First-principles data

compound, symmetry, case, method, remark, result
Cu2GeSSe2, Cmc21, "(100) surface, 5.8 Å film", BLYP, doubtful: it includes the strain energy of another functional's geometry, surface formation energy 0.1 J m-2
NbP2Si2W, P4mm, -, DFT (PBEsol), -, N(E) within ~0.4 eV of EF 0.320 states/eV per atom
(001)-oriented trinickel phosphide surface, Cmcm, 6.6 Å thick film, DFT-LDA, doubtful: it includes the strain energy of another functional's geometry, surface formation energy 2.4 J m-2
Ir4N5P3, P1, -, SevenNet-l3i5 (machine-learned potential), -, G_VRH 47.19 GPa; Young's modulus (Voigt–Reuss–Hill average) 128.7 GPa; highest phonon frequency at q = 0 for the cell used in the calculation 927.9 cm-1; mixing enthalpy with respect to P21/c IrN2 and P21/c IrP2 139.2 meV per atom; Hill-averaged Poisson ratio 0.364; isotropic aggregate VP 4.560 km s⁻¹
Mg2C3, Pnnm, "(100) surface, 7.9 Å film", DFT-LDA, doubtful: it includes the strain energy of another functional's geometry, surface formation energy 1.6 J m-2
S2Se6TaW3, Pmm2, -, optB88-vdW, -, N(E) within ~0.4 eV of EF 0.323 states/eV per atom
Al2O7Si2, -, "film with its surfaces parallel to the (010) planes, thickness t ≈ 12 Å (ordered-cell indices), Sc substitution at the outermost Al sites", DFT (PBEsol), -, EA 1.8 eV
vanadium thallium fluoride (VTlF2), R-3m, "(11-20) surface plane, 9.8 Å thick film", r²SCAN+D3(BJ)-ATM, -, N(E) within ~0.2 eV of EF 0.175 states/eV per atom; spin polarization ratio near the Fermi energy 28.26 %; maximum local spin moment 2.430 Bohr magnetons
GePb4Se5, I4, -, DFT (PBEsol), -, average volume per atom 27 Å³ per atom
zirconium niobium nitride (Zr3NbN3), Cmcm, "(001) surface plane, 4.6 Å thick film", r2SCAN meta-GGA, -, N(E) within ~0.2 eV of EF 0.429 states/eV per atom
intermetallic V14MoIr, P4/mmm, "neutral v_V defect (site 5 of 5), 32-atom cell, μi = μi(pure element)", HSE06 hybrid DFT, doubtful: it includes the strain energy of another functional's geometry, formation energy 3.0 eV
C2MoN4RuTa4, Cm, -, r2SCAN meta-GGA, -, N(E) within ~0.4 eV of EF 0.406 states/eV per atom; mixing enthalpy with respect to Pm Ta2MoCN2 and Pm Ta2RuCN2 18.63 meV per atom
gallium tin antimonide (GaSn2Sb), I-42d, -, DFT (PBEsol), -, average volume per atom 32 Å³ per atom
ordered Sn0.8Ge0.2Te, I4, -, PET-OMAD-S (machine-learned potential), without LO-TO splitting, highest Γ-point phonon frequency 116 cm-1
Ag2Cu3In, P3m1, -, HSEsol, -, N(E) within ~0.4 eV of EF 0.261 states/eV per atom
intermetallic Ni2AuZn, P4/mmm, -, HSE06 hybrid DFT, doubtful: the cell isn't fully relaxed, N(E) within ~0.4 eV of EF 0.367 states/eV per atom; spin polarization ratio near the Fermi energy -41.63 %; maximum local spin moment 0.571 Bohr magnetons